DFT results

- amorphous InGaZnO4 (cooled at 270 K/ps), In atom (bonded to 5 O; 3.38 Å from the defect) at interstitial H (charge +1; as a hydroxyl; nearest metals In at 2.5 Å, Zn at 2.5 Å, Zn at 2.7 Å, Zn at 2.7 Å and In at 2.7 Å): DFT-r2SCAN (remark: such values missed their lab check, which had only other elements; a learned potential made the glass) C_Q(¹¹⁵In) 371 MHz, asymmetry ηQ of the quadrupole coupling tensor 0.10